At the HSE06 level, the C_{Si}–C_{Si} complex in 3C-SiC (F-43m, #216) (3C polytype, charge +1, spin 1/2, about Cs symmetry, nucleus: C with 1 C at 1.53 Å and 3 Si at 1.96 to 1.97 Å, 3.15 Å from the atom with the most spin, mean of 2 alike) shows an isotropic ¹³C hyperfine coupling constant of 6.74 MHz, a dipolar ¹³C hyperfine coupling constant T (A∥ = a_iso + 2T) of 2.81 MHz, a Voronoi atomic spin population ρ of 0.025 electrons, a s-projected spin magnetization within the atom's PAW sphere of 0.001 electrons and a l = 1 component of the spin population in the atom's PAW sphere of 0.014 electrons. According to PBEsol on HSE06 geometries, Pd on C's site in C (Fd-3m) (charge -2, spin 1, about C3v symmetry, nucleus: C with 4 C at 1.47 to 1.56 Å, 2.66 Å from the atom with the most spin, mean of 3 alike) has an isotropic ¹³C hyperfine coupling constant of -3.25 MHz, a dipolar ¹³C hyperfine coupling constant T (A∥ = a_iso + 2T) of 0.46 MHz and a Voronoi atomic spin population ρ of 0.002 electrons. According to DD-PBE0 on HSE06 geometries, the C_{P}–C_{P} complex in InP (charge +1, spin 1/2, about Cs symmetry, nucleus: C with 1 C at 1.26 Å and 1 In at 2.35 Å, part of the defect, 4.14 Å from the atom with the most spin) (remark: this charge is never the stable one) has an isotropic ¹³C hyperfine coupling constant of -3.37 MHz, a dipolar ¹³C hyperfine coupling constant T (A∥ = a_iso + 2T) of 0.11 MHz and a Voronoi atomic spin population ρ of 0.000 electrons. At the r2SCAN on HSE06 geometries level, the Ca_{Al}–C_{Al} complex in α-Al2O3 (R-3c, #167) (charge +1, spin 1/2, about C1 symmetry, nucleus: C with 3 O at 1.28 to 1.30 Å, part of the defect, 2.71 Å from the atom with the most spin) (remark: a lower, rearranged state exists; in a test radical the isotropic part was over 25% off the all-electron value) shows an isotropic ¹³C hyperfine coupling constant of 0.08 MHz and a dipolar ¹³C hyperfine coupling constant T (A∥ = a_iso + 2T) of 0.71 MHz.